| compound | system | theory | remark | result |
|---|---|---|---|---|
| amorphous In-Ga mixed oxide with a molar In-to-Ga ratio of 1:1 | O atom (bonded to 4 In; 2.99 Å from the defect) at an O vacancy holding one H (charge +1; as H on metal; the missing O was bonded to 3 In; nearest metals In at 2.0 Å, In at 2.1 Å, In at 2.5 Å, Ga at 3.2 Å and In at 3.5 Å) | LAK on r2SCAN geometries | such values missed their lab check; a learned potential made the glass | quadrupole coupling C_Q of ¹⁷O 1.37 MHz |
| amorphous InGaZnO4 of low density (4.75 g/cm³) | O atom (bonded to 1 In, 1 Ga and 1 Zn; 3.59 Å from the defect) at an O vacancy (charge 0; the missing O was bonded to 2 Ga and 1 Zn; nearest metals Ga at 2.1 Å, Ga at 2.4 Å, Zn at 2.6 Å, In at 3.6 Å and In at 3.6 Å) | HSE06 on r2SCAN geometries | such values missed their lab check; a learned potential made the glass | quadrupole coupling C_Q of ¹⁷O 4.96 MHz |
| amorphous 2:1:3 indium-gallium-zinc oxide | O atom (neighbours Zn at 1.87 Å (which has 3 O), In at 2.17 Å (6 O), In at 2.20 Å (5 O), In at 2.25 Å (5 O); 2.56 Å from the defect) at an O vacancy (charge +2; the missing O was bonded to 2 In, 1 Ga and 1 Zn; nearest metals In at 2.4 Å, In at 2.5 Å, Zn at 2.6 Å, Ga at 2.8 Å and Zn at 2.9 Å) | DFT (r2SCAN) | such values missed their lab check; a learned potential made the glass; the sign means little, as η is near 1 | quadrupole coupling C_Q of ¹⁷O 1.91 MHz; field-gradient asymmetry η 0.99 |
| amorphous In-Ga-Zn oxide (In:Ga:Zn = 2:2:1) | O atom (bonded to 2 In, 1 Ga and 1 Zn at 1.94 to 2.24 Å) (the 2nd highest in coupling of 3 such), defect-free, quenched sample 1 | LAK on r2SCAN geometries | such values missed their lab check; a learned potential made the glass | quadrupole coupling C_Q of ¹⁷O 1.75 MHz |
| amorphous In-Ga-Zn oxide (In:Ga:Zn = 2:1:2) | O atom (bonded to 1 In, 1 Ga and 2 Zn; 3.85 Å from the defect) at interstitial H (charge -1; as a hydroxyl; nearest metals Zn at 2.4 Å, Zn at 2.4 Å, Zn at 2.6 Å, In at 2.9 Å and In at 3.0 Å) | LAK on r2SCAN geometries | such values missed their lab check; a learned potential made the glass; it may ionize in a larger cell; metals trap two of the electrons, and in HSE06 such forms are almost never as stable as charge +1; includes a lasting rearrangement of the glass; the sign means little, as η is near 1 | quadrupole coupling C_Q of ¹⁷O 1.51 MHz |
| amorphous In-Ga mixed oxide with a molar In-to-Ga ratio of 1:2 | O atom (bonded to 2 In and 1 Ga at 1.84 to 2.21 Å) (the higher in coupling of 2 such), pristine, quenched model 2 | DFT (r2SCAN) | such values missed their lab check; a learned potential made the glass | quadrupole coupling C_Q of ¹⁷O 5.14 MHz; field-gradient asymmetry η 0.65 |
| amorphous In-Ga oxide (In:Ga = 2:1) | O atom (bonded to 3 Ga; 3.63 Å from the defect) at an O vacancy (charge +2; the missing O was bonded to 3 In and 1 Ga; nearest metals Ga at 2.1 Å, In at 2.4 Å, In at 2.6 Å, Ga at 3.2 Å and In at 3.3 Å) | LAK on r2SCAN geometries | such values missed their lab check; a learned potential made the glass | quadrupole coupling C_Q of ¹⁷O 5.72 MHz |
| amorphous 5:1:6 indium-gallium-zinc oxide | O atom (bonded to 2 In and 2 Zn; 3.16 Å from the defect) at an O vacancy holding one H (charge +1; as H on metal; the missing O was bonded to 1 In and 3 Zn; nearest metals Zn at 1.8 Å, In at 2.1 Å, Zn at 2.4 Å, Zn at 2.4 Å and In at 3.6 Å) | LAK on r2SCAN geometries | such values missed their lab check; a learned potential made the glass | quadrupole coupling C_Q of ¹⁷O 1.92 MHz |
| amorphous 1:3:2 indium-gallium-zinc oxide | O atom (bonded to 1 In, 1 Ga and 1 Zn at 1.77 to 2.13 Å), pristine, quenched model 5 | DFT (r2SCAN) | such values missed their lab check; a learned potential made the glass | quadrupole coupling C_Q of ¹⁷O 4.25 MHz; field-gradient asymmetry η 0.53 |
| amorphous In-Ga mixed oxide with a molar In-to-Ga ratio of 3:1 | O atom (bonded to 4 In; 2.85 Å from the defect) at an O vacancy holding one H (charge -1; as H on metal; the missing O was bonded to 3 In and 1 Ga; nearest metals In at 2.0 Å, Ga at 2.1 Å, In at 2.5 Å, In at 3.3 Å and In at 3.6 Å) | HSE06 on r2SCAN geometries | such values missed their lab check; a learned potential made the glass; it may ionize in a larger cell; metals trap two of the electrons, and in HSE06 such forms are almost never as stable as charge +1; includes a lasting rearrangement of the glass | quadrupole coupling C_Q of ¹⁷O -2.23 MHz |
| amorphous 1:1:2 indium-gallium-zinc oxide | O atom (bonded to 1 In, 1 Ga and 2 Zn at 1.89 to 2.15 Å), pristine, quenched model 5 | HSE06 on r2SCAN geometries | such values missed their lab check; a learned potential made the glass | quadrupole coupling C_Q of ¹⁷O -3.12 MHz |
| amorphous 1:2:1 indium-gallium-zinc oxide | O atom (bonded to 1 In and 3 Ga at 1.87 to 2.60 Å), pristine, quenched model 2 | HSE06 on r2SCAN geometries | such values missed their lab check; a learned potential made the glass | quadrupole coupling C_Q of ¹⁷O 5.21 MHz |
| amorphous 4:2:3 indium-gallium-zinc oxide | O atom (bonded to 2 In, 1 Ga and 1 Zn at 1.86 to 2.33 Å), pristine, quenched model 3 | r2SCAN with semicore states | such values missed their lab check; a learned potential made the glass | quadrupole coupling C_Q of ¹⁷O -2.45 MHz |
| amorphous 1:4:1 indium-gallium-zinc oxide | O atom (bonded to 2 In and 1 Ga at 1.89 to 2.16 Å), pristine, quenched model 2 | HSE06 on r2SCAN geometries | such values missed their lab check; a learned potential made the glass | quadrupole coupling C_Q of ¹⁷O 5.46 MHz |
| amorphous Ga-Zn mixed oxide with a molar Ga-to-Zn ratio of 5:1 | O atom (bonded to 3 Ga; 3.63 Å from the defect) at interstitial H (charge -1; as a hydroxyl; nearest metals Ga at 2.6 Å, Zn at 2.7 Å, Ga at 3.1 Å, Ga at 3.2 Å and Ga at 3.3 Å) | HSE06 on r2SCAN geometries | such values missed their lab check; a learned potential made the glass; metals trap two of the electrons, and in HSE06 such forms are almost never as stable as charge +1; includes a lasting rearrangement of the glass | quadrupole coupling C_Q of ¹⁷O 6.44 MHz |
| amorphous Ga-Zn oxide (Ga:Zn = 1:2) | O atom (bonded to 1 Ga and 3 Zn at 1.84 to 2.04 Å), defect-free, quenched sample 1 | r2SCAN with semicore states | such values missed their lab check; a learned potential made the glass; the sign means little, as η is near 1 | quadrupole coupling C_Q of ¹⁷O 2.00 MHz |
| amorphous In-Zn oxide (In:Zn = 1:3) | O atom (bonded to 1 In and 3 Zn; 3.15 Å from the defect) at an O vacancy holding two H (charge 0; as two H on metals; the missing O was bonded to 1 In and 3 Zn; nearest metals Zn at 2.1 Å, Zn at 2.1 Å, Zn at 2.3 Å, In at 2.3 Å and Zn at 3.2 Å) | DFT (r2SCAN) | such values missed their lab check; a learned potential made the glass | quadrupole coupling C_Q of ¹⁷O 2.09 MHz; field-gradient asymmetry η 0.15 |
| amorphous 5:1:3 indium-gallium-zinc oxide | O atom (bonded to 1 In, 2 Ga and 1 Zn; 2.63 Å from the defect) at an O vacancy holding one H (charge +1; as H on metal; the missing O was bonded to 3 In and 1 Zn; nearest metals Zn at 1.8 Å, In at 2.2 Å, In at 2.3 Å, In at 2.5 Å and In at 3.6 Å) | DFT (r2SCAN) | such values missed their lab check; a learned potential made the glass | quadrupole coupling C_Q of ¹⁷O 2.75 MHz; field-gradient asymmetry η 0.50 |
| amorphous In-Ga oxide (In:Ga = 1:5) | O atom (bonded to 1 In and 3 Ga at 1.93 to 2.11 Å), defect-free, quenched sample 2 | LAK on r2SCAN geometries | such values missed their lab check; a learned potential made the glass | quadrupole coupling C_Q of ¹⁷O 1.51 MHz |
| amorphous Ga-Zn oxide (Ga:Zn = 1:1) | O atom (neighbours Ga at 1.83 Å (which has 5 O), Ga at 1.88 Å (5 O), Zn at 1.93 Å (5 O); 3.88 Å from the defect) at interstitial H (charge -1; as H on metal; nearest metals Zn at 1.6 Å, Ga at 2.2 Å, Ga at 2.4 Å, Ga at 2.9 Å and Ga at 3.0 Å) | HSE06 on r2SCAN geometries | such values missed their lab check; a learned potential made the glass; usually not the lowest form at this charge | quadrupole coupling C_Q of ¹⁷O 4.28 MHz; field-gradient asymmetry η 0.79 |
| amorphous 3:1:1 indium-gallium-zinc oxide | O atom (bonded to 3 In; 2.18 Å from the defect) at an O vacancy (charge 0; the missing O was bonded to 2 In and 1 Zn; nearest metals In at 2.0 Å, Zn at 2.1 Å, In at 2.6 Å, In at 2.7 Å and Ga at 3.4 Å) | DFT (r2SCAN) | such values missed their lab check; a learned potential made the glass; it may ionize in a larger cell | quadrupole coupling C_Q of ¹⁷O 1.59 MHz; field-gradient asymmetry η 0.67 |